DFT results

Compound & Symmetry & Theory & Remark & B$_{0}$ [GPa] \\
\hline
Ga$_{4}$BAs$_{5}$ & I$\bar{4}$ & PET-MAD-S 1.6 (machine-learned potential) & - & 74 \\
VRuO4 & Cmmm & PBEsol & - & 273 \\
Cs$_{2}$MgPbSe$_{2}$S$_{2}$ & C2 & PBEsol & - & 21 \\
Ti2Ru2C3 & C2/m & PBEsol & - & 209 \\
Cd4ZnSe2Te3 & R3m & PBEsol & - & 45 \\
SrLaAgCu & F$\bar{4}$3m & PET-OMat-S (machine-learned potential) & - & 42 \\
FrK$_{3}$F$_{4}$ & Cmmm & HISS+SOC & - & 29 \\
Ru$_{3}$Al$_{5}$ & I4mm & PET-OMAD-S (machine-learned potential) & - & 152 \\
TaIr & I4$_{1}$/amd & HISS & - & 319 \\
Li$_{2}$HgSiSSe$_{3}$ & Cm & PBEsol & - & 39 \\
AgIn$_{2}$Au & I4mm & PET-OMAD-S (machine-learned potential) & - & 68 \\
TiReSn2S8 & C2/m & PET-MAD-S 1.6 (machine-learned potential) & - & 44 \\
TaNbMn & Imma & HSE06 & doubtful & 143 \\
Na$_{2}$KAt$_{3}$ & P$\bar{3}$m1 & PBEsol & - & 14 \\
RuPt$_{2}$AgAl$_{2}$ & P$\bar{4}$m2 & PET-MAD-S 1.6 (machine-learned potential) & - & 145 \\
V3Mo2 & R-3m & PBEsol & - & 230 \\